DFT results

## monoclinic FeCo₃Cu₂ intermetallic (space group No. 10)
mTASK results
calculated VBM–CBM gap: 0.00 eV

## tetragonal InBN₂ (space group No. 115), -1.5% biaxial strain in the (110) plane
DFT-PBEsol results
strain energy: 5.314 meV/atom
average in-plane stress (tensile positive): -5.659 GPa

## monoclinic ZrNbCN (space group No. 11)
DFT-PBEsol results
incompressibility: 283 GPa

## tetragonal CaRh₂GeP (space group No. 107), on the lattice of BaRh2GeP
DFT-PBEsol results
average nearest-neighbour interatomic distance: 2.533 Å
average Ca-site bond length (20 nearest neighbors): 3.642 Å